{"compound": "magnesium cyanamide", "space_group": "R-3m, #166", "system": "+1% biaxial strain parallel to (0001)", "method": "r2SCAN meta-GGA", "static permittivity": 8.3}
{"compound": "AuScS2", "space_group": "R-3m, #166", "method": "GGA-PBEsol", "static permittivity": 13.9}
{"compound": "YCuOSe", "space_group": "P4/nmm", "system": "at 2.5 GPa", "method": "r2SCAN meta-GGA", "static permittivity": 17.1}
{"compound": "Sc4Se3STe2", "space_group": "C2", "method": "r2SCAN meta-GGA", "static permittivity": 20.6}
{"compound": "Na2CdZn3AlGaS8", "space_group": "P1, #1", "system": "keeping the Ag2CdZn3AlGaS8 lattice", "method": "r2SCAN meta-GGA", "static permittivity": 7.4}
{"compound": "RbIrS2", "space_group": "P-3m1, #164", "system": "keeping the KIrS2 lattice", "method": "GGA-PBEsol", "static permittivity": 10.5}
{"compound": "KLaSnF6", "space_group": "P3", "method": "GGA-PBEsol", "static permittivity": 19.1}
{"compound": "calcium gallate", "space_group": "P21/m, #11", "system": "keeping the CaAl2O4 lattice", "measured": "unstrained CaGa2O4 (phase not stated): static permittivity = 10.6 (ceramic, at microwave frequency, sintered at 1275 C)", "method": "r2SCAN meta-GGA", "static permittivity": 10.2}
{"compound": "K2GaF5", "space_group": "P4/mmm, #123", "method": "SG4", "static permittivity": 7.8}
{"compound": "Sr2GaNbO6", "space_group": "Fm-3m, #225", "method": "r2SCAN meta-GGA", "static permittivity": 34.4}
{"compound": "magnesium orthovanadate", "space_group": "Cmce, #64", "system": "+1.5% biaxial strain parallel to (100)", "measured": "unstrained Mg3V2O8 (Cmce): static permittivity = 9.4 (ceramic, microwave frequency)", "method": "GGA-PBEsol", "static permittivity": 9.8}
{"compound": "tetragonal barium peroxide", "space_group": "I4/mmm, #139", "measured": "static permittivity = 10.7 (C11, at 2 MHz)", "method": "r2SCAN meta-GGA", "static permittivity": 14.0}
{"compound": "SrIn2PbCl6", "space_group": "R3, #146", "system": "keeping the CaIn2PbCl6 lattice", "method": "GGA-PBEsol", "static permittivity": 13.4}
{"compound": "TeSe3O12", "space_group": "P2", "system": "+3% shear strain between [001] and [010]", "method": "r2SCAN meta-GGA", "static permittivity": 12.8}
{"compound": "Ca4N2HI", "space_group": "R-3m, #166", "method": "GGA-PBEsol", "static permittivity": 16.2}
{"compound": "BeCd3O4", "space_group": "I-42m, #121", "method": "r2SCAN meta-GGA", "remark": "doubtful", "static permittivity": 10.9}
{"compound": "Sr2ZrSnO6", "space_group": "C2/m", "method": "GGA-PBEsol", "static permittivity": 25.0}
{"compound": "Ba4AsCl5", "space_group": "Immm, #71", "method": "GGA-PBEsol", "static permittivity": 10.0}
{"compound": "Ca3SeC3", "space_group": "P-6m2", "method": "GGA-PBEsol", "static permittivity": 17.9}
{"compound": "InAl3P3As", "space_group": "Pmm2, #25", "system": "at a pressure of 1.5 GPa", "method": "GGA-PBEsol", "static permittivity": 11.4}
{"compound": "GaSiO3", "space_group": "P-31m, #162", "method": "r2SCAN meta-GGA", "static permittivity": 7.8}
{"compound": "zinc metatitanate", "space_group": "P-1, #2", "system": "-1% biaxial strain parallel to (001)", "measured": "unstrained ZnTiO3 (ilmenite, R-3): static permittivity = 19 (ceramic, microwave, 10 GHz)", "method": "r2SCAN meta-GGA", "static permittivity": 14.0}
{"compound": "Hf2GeN4", "space_group": "I-42d, #122", "system": "-2.4% strain applied along the [001] axis", "method": "r2SCAN meta-GGA", "static permittivity": 27.7}
{"compound": "LiYS2", "space_group": "I41/amd, #141", "method": "r²SCAN+D3(BJ)", "static permittivity": 19.6}